Calculated properties

[DD-RSH-CAM] Bi3SbTe6 (R-3m, #166), interstitial P atom (P_i), ordered alloy (remark: a lower state may be missing; spin-orbit coupling matters here, and is left out; a charge may not be stable; this method missed its lab check): transition level above valence band (+3/-1) = 0.26 eV, transition level below conduction band (+3/-1) = 0.30 eV
[r²SCAN-D4/SMD//B3LYP-D4] the aqueous cleavage of the Si-N bond of SiF3-N(CH3)2 (a cluster model of SiCN) by HF with H3O⁺, 3 further explicit waters, etchant at 1 mol/L, its parts already together, an alternative to the lowest path found, associative path (remark: this method missed its lab check; ωB97M-V's Si-N barriers are far below those from measured etch rates): Gibbs energy barrier at 25 °C (largest rise from the reactants or any minimum reached first) = 70.8 kJ/mol
[DFT-HSE06] Zn on In's site beside a vacancy of Se in free-standing monolayer InSe (remark: a lower bound, as the guest's own compounds aren't counted; not checked against measurements): formation energy when neutral (In-rich, with Zn from hcp Zn) = 1.55 eV, formation energy when neutral (Se-rich, with Zn from hcp Zn) = 1.55 eV
[DD-PBE0 on HSE06 geometries] tetragonal SrTiO3, Tc-on-Ti substitution (Tc_Ti), charge -1, spin 1, about C2h symmetry, nucleus: Tc with 6 O at 1.98 to 2.02 Å, part of the defect and with the most spin (remark: some of the distortion may be the host's own): net spin on the atom (in its Voronoi cell) = 1.683 electrons
[DFT-r2SCAN] molecule of O2 occupying an interstice in an amorphous oxide of In and Ga in the atomic ratio 1:5, charge -2, as a peroxide ion, with O bonded to Ga at 2.15 Å, In at 2.17 Å, and O bonded to Ga at 1.92 Å, In at 2.28 Å (remark: a learned potential made the glass): O-O bond length = 1.463 Å, highest harmonic wavenumber of the defect's atoms, with the host held = 893 cm-1, mean Bader charge of that O = -0.71 e
[rev-vdW-DF2//r²SCAN+rVV10] HfF4(-111) slab, reaction Hf(NMe2)* + 3 F* → Hf vacancy + HfF3(NMe2)(g) at a top Hf atom (originally bonded to 6 F), lateral cell area of 1.78 nm² (remark: not checked against measurements): desorption energy of the etch product = 2.67 eV
[DD-r²SCAN] beta-SiC, Ag-on-Si substitution (Ag_Si), overall spin moment 3 μB when the defect charge is 0, 2 μB when it is -1 (remark: the spin is unsure; such barriers missed their lab check, and real ones can be far lower): Marcus capture barrier (electron capture at charge 0) = 0.30 eV, Marcus capture barrier (hole capture at charge -1) = 2.23 eV
[r²SCAN+rVV10 on rescaled r²SCAN geometries] NbSi2 (P6_222, #180), bound O–vacancy pair, with the vacancy on the Si site,, O coordinated by 1 Si, vacancy formation energy included, O referenced to gas-phase O2 and removed Si to elemental Si (remark: not checked against measurements): solution energy (without zero-point energy) = 0.38 eV, solution energy (with zero-point energy from r2SCAN) = 0.40 eV
[PW6B95-D3(BJ)//ωB97X-D3(BJ)] BBr(NH2)2 + NH3 → B(NH2)3 + HBr (gas-phase protonolysis) (remark: the same calculation in ωB97M-V missed its lab check on activation energies): activation enthalpy at 298 K (from separated reactants, singlet path) = 19.9 kJ/mol
[a mean-field microkinetic model on r²SCAN+rVV10//rev-vdW-DF2 (worse than guessing on published processes)] thermal ALD of TiN on N/Ti-terminated TiN(100) from Ti(N(CH3)2)2Cl2, then NH3, doses: 10 Pa for 2 s then 100 Pa for 10 s, with 5 s purges (remark: this model missed its lab check; the model lacks some of a nitride's states, so a lack of growth may be false; growth from the precursor alone may be false; the model has no sink for the precursor's carbon, so any that stays limits growth; no growth of TiN; that may be false, as this functional puts deposition too far uphill): net N growth per cycle (100 °C) = 0.00 atoms/nm², net Ti growth per cycle (100 °C) = 0.00 atoms/nm², net N growth per cycle (200 °C) = 0.00 atoms/nm², net Ti growth per cycle (200 °C) = 0.00 atoms/nm², net N growth per cycle (300 °C) = 0.00 atoms/nm², net Ti growth per cycle (300 °C) = 0.00 atoms/nm²
[LAK on r²SCAN geometries] F-43m InAs containing 5.6×10²⁰ cm⁻³ of Hf_In defects (3.12% of In sites), periodically arranged neutral impurities, cell dimensions from r2SCAN+rVV10 for the undoped crystal, no spin-orbit interaction (remark: not checked against measurements; dopant states pin the Fermi level, so the carrier count is an estimate): Fermi level above the conduction band edge (undoped host with as many electrons in rigid bands) = 0.908 eV, density of states at the Fermi level (undoped host with as many electrons in rigid bands) = 4.7e+20 per eV per cm³
[HSE06 on r²SCAN+rVV10 geometries] Ba-doped polar orthorhombic Hf0.75Zr0.25O2 (Pca2₁) with Ba on 6.25% of cation sites and charge-compensating vacancies on 3.12% of O sites, fully relaxed, one Hf23Zr7Ba2O62 SQS, lowest unconstrained polarization switching pathway found for 32 f.u.: computed band gap (at the transition state) = 5.44 eV
[r²SCAN on r²SCAN+rVV10 geometries] bare Si0.5Ge0.5(100), with buckled dimers (p(2×2)), surface Si atom (bonded to 2 Si and Ge, and to N of the adsorbate; 0.7 Å below the adsorbate-free surface's top heavy atom) beside intact adsorbed N2H4, coverage 0.82 per nm² (remark: one random arrangement of the alloy): Bader charge of Si (ground state) = 0.31 e, Bader charge of Si (with the core hole, counting its charge) = -0.47 e
[DFT-r2SCAN] amorphous Ga-Zn-O with Ga:Zn = 1:5, O atom (bonded to 1 Ga and 3 Zn; 2.78 Å from the defect) (the lower in coupling of 2 such) at an O vacancy holding one H (charge -1; as H on metal; the missing O was bonded to 2 Ga and 1 Zn; nearest metals Ga at 1.6 Å, Zn at 2.0 Å, Ga at 2.9 Å, Zn at 3.0 Å and Zn at 3.3 Å) (remark: such values missed their lab check; a learned potential made the glass; metals trap two of the electrons, and in HSE06 such forms are almost never as stable as charge +1): quadrupole coupling C_Q of ¹⁷O = -3.49 MHz, field-gradient asymmetry η = 0.23
[r²SCAN ΔSCF on r²SCAN+rVV10 geometries] clean InP(110) slab, surface In atom (bonded to 3 P, and to Cl of the adsorbate; 0.5 Å below the adsorbate-free surface's top heavy atom) beside intact adsorbed SiMe3Cl, surface coverage 0.68 nm⁻² (remark: its lab check passed, but had no case like this): core-level In 3d5/2 binding-energy shift (relative to the substrate's own line) = 0.25 eV, initial-state part of the In 3d5/2 shift (relative to the substrate's own line) = 0.06 eV, final-state (screening) part of the In 3d5/2 shift (relative to the substrate's own line) = 0.19 eV
[HSE06 ΔSCF on r²SCAN+rVV10 geometries] unpassivated silicon (100) in the p(2×2) tilted-dimer structure, surface Si atom (bonded to 3 Si, and to N of the adsorbate; 0.4 Å below the adsorbate-free surface's top heavy atom; one of 2 alike) beside intact adsorbed Hf(NEtMe)4, surface coverage 0.42 nm⁻² (remark: its lab check passed, but had no case like this): core-level Si 2p3/2 binding energy (from the vacuum level of the adsorbate-free surface, calibrated to one measured line) = 104.76 eV, core-level Si 2p3/2 binding-energy shift (relative to the substrate's own line) = 0.46 eV
[r²SCAN with a full core hole] amorphous In-Zn-O with In:Zn = 2:1, O atom (of a hydroxyl; neighbours Zn at 1.99 Å (which has 4 O), In at 2.30 Å (6 O), In at 2.46 Å (6 O); H at 0.983 Å; 0.98 Å from the defect) at interstitial H (charge +1; as a hydroxyl; nearest metals Zn at 2.4 Å, Zn at 2.6 Å, In at 2.7 Å, In at 2.9 Å and In at 2.9 Å) (remark: such values missed their lab check; a learned potential made the glass): shift of the onset of the O K-edge absorption (relative to the same atom without the defect) = 2.22 eV, shift of the centroid of the O K-edge absorption (relative to the same atom without the defect) = 0.86 eV
[transition-state theory on HSE06-D3(BJ)//r²SCAN+rVV10] Ge(111) with one H on each top Ge atom, etch step (*Ge)3Ge(CH3) + HCl(g) → (*Ge)2GeCl(CH3) + *GeH (HCl breaking the Ge-Ge back bond), lateral cell area of 1.25 nm² (remark: r2SCAN+rVV10 missed its lab check on barriers; a lower path may exist): log10 of the rate of crossing the barrier in s⁻¹ (from the gas at 1 Torr, per free site, 25 °C) = -25.5, log10 of the rate of crossing the barrier in s⁻¹ (from the gas at 1 Torr, per free site, 250 °C) = -13.4, log10 of the rate of crossing the barrier in s⁻¹ (from the gas at 1 Torr, per free site, 600 °C) = -6.8, log10 of the rate constant of crossing the barrier in s⁻¹ (from the adsorbed state, 25 °C) = -19.6, log10 of the rate constant of crossing the barrier in s⁻¹ (from the adsorbed state, 250 °C) = -6.3
[r²SCAN+rVV10//rev-vdW-DF2] Ru(acac)2(CO)2 adsorbed on Ru(10-15) precovered with 10.6 B per nm², 1.69 nm² cell, acac: acetylacetonate (remark: the same calculation in rev-vdW-DF2 missed its lab check on clean surfaces; the surface itself rearranges; the search may have missed a lower arrangement of the layer): adsorption energy (negative if bound) = -3.33 eV
[G0W0@ωB97X-D3(BJ)//ωB97X-D3(BJ)] gaseous ZrCl2(NEt2), name: dichloro(diethylamido)zirconium (remark: not checked against measurements): binding energy of occupied level 7 (counted from the highest, with levels of like energy grouped) = 12.3 eV, binding energy of occupied level 8 (counted from the highest, with levels of like energy grouped) = 12.6 eV, binding energy of occupied level 9 (counted from the highest, with levels of like energy grouped) = 12.8 eV, binding energy of occupied level 10 (counted from the highest, with levels of like energy grouped) = 13.1 eV, binding energy of occupied level 11 (counted from the highest, with levels of like energy grouped) = 13.6 eV, binding energy of occupied level 12 (counted from the highest, with levels of like energy grouped) = 14.1 eV
[LAK on r²SCAN geometries] amorphous In-Zn oxide (In:Zn = 1:5), O atom (bonded to 2 In and 2 Zn; 3.33 Å from the defect) at interstitial H (charge +1; as a hydroxyl; nearest metals Zn at 2.4 Å, Zn at 2.6 Å, Zn at 2.6 Å, Zn at 2.8 Å and Zn at 2.9 Å) (remark: such values missed their lab check; a learned potential made the glass; includes a lasting rearrangement of the glass): quadrupole coupling C_Q of ¹⁷O = -1.88 MHz
[RPBE ΔSCF on r²SCAN+rVV10 geometries] bare Co(0001) surface, surface Co atom (bonded to 9 Co, and to Cl of the adsorbate; 0.1 Å above the adsorbate-free surface's top heavy atom; one of 6 alike) beside the adsorbed product of the step SiH2Cl* → SiH2* + Cl* (earlier: SiH2Cl2 dissociates at its bond to Cl), surface coverage 1.19 nm⁻² (remark: its lab check passed, but had no case like this; its calibration, in a metal, may not carry over; the product may have lower forms; about the mean of a spin-split line): core-level Co 2p3/2 binding energy (from the Fermi level, calibrated to one measured line) = 778.12 eV
[RPBE at r²SCAN's lattice] zinc-blende GaAs (F-43m), Si on Ga's site next to Zn on Ga's site, charge 0, Cs symmetry: mean distance from Si to 4 As neighbours (for the defect's Si, 64-site cell, one k-point) = 2.392 Å
[r²SCAN+rVV10] substrate-free HfO2 film 8 cation layers thick, cut parallel to the (210) plane of the antipolar Pbca crystal, hkl in the 10.0 × 5.2 × 5.0 Å cell setting, 3 H2O/73 Å² adsorbed on each face (remark: not checked against measurements; sensitive to the arrangement of H; the k-mesh can miss a band edge): ionisation energy (mean of both faces) = 6.30 eV, electron affinity (mean of both faces) = 1.79 eV, computed band gap (counting any surface states) = 4.51 eV